{"compound": "oxygen vacancy near the a-HfO2/a-Al2O3 interface", "system": "3-coordinated site (all Hf) in amorphous HfO2, 1.9 Å away from interface 1", "method": "HSE06", "remark": "one site in one model; a metastable level; this method missed its lab check", "vertical trap level ET − EV(a-HfO2) for charge -1 → -2 [eV]": 5.39, "reorganization energy in the final charge state, q = -1 → -2 [eV]": 0.94, "vertical trap level ET − EV(a-HfO2) for charge -2 → -1 [eV]": 3.55, "reorganization energy in the final charge state, q = -2 → -1 [eV]": 0.90, "ΔQ (-1/-2) [amu^½ Å]": 5.3}